Calculated properties

gaseous ReO3F, name: fluorotrioxorhenium by binary-encounter-Bethe (BEB) theory on G0W0 levels//ωB97X-D3(BJ) (remark: not checked against measurements) => electron-impact total ionization cross section (TICS) at 15 eV 0.357 Å², electron-impact total ionization cross section (TICS) at 20 eV 2.00 Å², electron-impact total ionization cross section (TICS) at 30 eV 4.93 Å², electron-impact total ionization cross section (TICS) at 50 eV 7.96 Å², electron-impact total ionization cross section (TICS) at 70 eV 9.11 Å², electron-impact total ionization cross section (TICS) at 100 eV 9.54 Å²
gaseous BH2(OH), name: hydroxyborane by binary-encounter-Bethe (BEB) theory on G0W0 levels//ωB97X-D3(BJ) (remark: not checked against measurements) => electron-impact total ionization cross section (TICS) at 15 eV 0.284 Å², electron-impact total ionization cross section (TICS) at 20 eV 1.21 Å², electron-impact total ionization cross section (TICS) at 30 eV 2.73 Å², electron-impact total ionization cross section (TICS) at 50 eV 4.06 Å², electron-impact total ionization cross section (TICS) at 70 eV 4.43 Å², electron-impact total ionization cross section (TICS) at 100 eV 4.41 Å²
gaseous RuF4, name: ruthenium tetrafluoride by binary-encounter-Bethe (BEB) theory on G0W0 levels//ωB97X-D3(BJ) (remark: not checked against measurements) => electron-impact total ionization cross section (TICS) at 15 eV 0.129 Å², electron-impact total ionization cross section (TICS) at 20 eV 1.54 Å², electron-impact total ionization cross section (TICS) at 30 eV 4.40 Å², electron-impact total ionization cross section (TICS) at 50 eV 7.39 Å², electron-impact total ionization cross section (TICS) at 70 eV 8.67 Å², electron-impact total ionization cross section (TICS) at 100 eV 9.29 Å²
gaseous CN, name: cyano radical by binary-encounter-Bethe (BEB) theory on G0W0 levels//ωB97X-D3(BJ) (remark: not checked against measurements) => electron-impact total ionization cross section (TICS) at 15 eV 0.0633 Å², electron-impact total ionization cross section (TICS) at 20 eV 0.763 Å², electron-impact total ionization cross section (TICS) at 30 eV 1.84 Å², electron-impact total ionization cross section (TICS) at 50 eV 2.84 Å², electron-impact total ionization cross section (TICS) at 70 eV 3.14 Å², electron-impact total ionization cross section (TICS) at 100 eV 3.16 Å²
gaseous NF, name: nitrogen monofluoride by binary-encounter-Bethe (BEB) theory on G0W0 levels//ωB97X-D3(BJ) (remark: not checked against measurements) => electron-impact total ionization cross section (TICS) at 15 eV 0.104 Å², electron-impact total ionization cross section (TICS) at 20 eV 0.425 Å², electron-impact total ionization cross section (TICS) at 30 eV 1.28 Å², electron-impact total ionization cross section (TICS) at 50 eV 2.24 Å², electron-impact total ionization cross section (TICS) at 70 eV 2.64 Å², electron-impact total ionization cross section (TICS) at 100 eV 2.82 Å²